{"compound": "Zr₄CuHg", "space_group": "P4/mmm, #123", "system": "neutral copper monovacancy, 24 atoms per supercell", "method": "PBEsol", "near-Fermi-level density of states (DOS, window half-width ≈ 0.4 eV) [states/eV per atom]": 0.855}
{"compound": "B11 TiAg", "system": "indium atom occupying a silver lattice site, 6.25% In-doped", "method": "LDA", "near-Fermi-level density of states (DOS, window half-width ≈ 0.4 eV) [states/eV per atom]": 0.602}